Computed values

Within GGA-PBE, SiO2 [Cmcm] is found to have a ρ$_{calc}$ of 3.50 g/cm3, a formation energy with respect to competing phases of 315 meV per atom and a cohesive energy of 6.07 eV per atom. Measurements on SiO2 (amorphous, fused quartz) find a density of 2200 kg/m³ (298 K). Measurements on SiO2 (phase not stated) find a cohesive energy of 6.43 eV per atom (heats of formation).
VGa [I4$_1$/amd] was studied in r²SCAN, where its ρ$_{calc}$ equals 7.23 g/cm3, its formation energy with respect to competing phases equals 99 meV per atom, its cohesive energy equals 3.96 eV per atom and its N(E$_F$) equals 0.66 per eV per atom.
Within r²SCAN, LaAgAs$_2$ [P2$_1$/m] (spin-restricted) is found to have a ρ$_{calc}$ of 7.15 g/cm3, a cohesive energy of 4.09 eV per atom and a N(E$_F$) of 0.09 per eV per atom.
Na$_2$FeO$_3$ [Cmc2$_1$] was studied in r²SCAN, where its ρ$_{calc}$ equals 2.98 g/cm3 and its cohesive energy equals 4.18 eV per atom.
CsTeF7 [R3] was studied in r²SCAN, where its ρ$_{calc}$ equals 4.28 g/cm3, its formation energy with respect to competing phases equals -49 meV per atom and its cohesive energy equals 3.40 eV per atom.
TiTa2C3 [P63/mmc] was studied in r²SCAN, where its ρ$_{calc}$ equals 11.23 g/cm3, its cohesive energy equals 8.01 eV per atom and its N(E$_F$) equals 0.27 per eV per atom.
Within r2SCAN+U, Mg$_5$Ni$_2$O$_8$ [Immm] is found to have a ρ$_{calc}$ of 4.23 g/cm3 and a formation energy with respect to competing phases of -2 meV per atom.
Within r2SCAN+rVV10, Co$_2$TeSe [P4mm] is found to have a ρ$_{calc}$ of 6.71 g/cm3, a formation energy with respect to competing phases of 126 meV per atom, a cohesive energy of 3.89 eV per atom and a N(E$_F$) of 0.69 per eV per atom.
Within r2SCAN+rVV10, Ag$_{17}$Te$_2$ [P$\bar{1}$] is found to have a ρ$_{calc}$ of 9.37 g/cm3, a formation energy with respect to competing phases of 30 meV per atom, a cohesive energy of 3.10 eV per atom and a N(E$_F$) of 0.21 per eV per atom.
Ca$_3$Be$_4$(N$_3$)$_2$N$_4$ [P4] was studied in GGA-PBE, where its ρ$_{calc}$ equals 2.36 g/cm3, its formation energy with respect to competing phases equals 98 meV per atom and its cohesive energy equals 4.95 eV per atom.
Within r²SCAN, Ba2BiNbO6 [R-3] is found to have a ρ$_{calc}$ of 7.08 g/cm3, a formation energy with respect to competing phases of 22 meV per atom and a cohesive energy of 5.68 eV per atom.
Within r2SCAN+U, Li$_3$Co$_2$(PO$_4$)(P$_2$O$_7$) [C2] is found to have a ρ$_{calc}$ of 3.39 g/cm3 and a formation energy with respect to competing phases of 66 meV per atom.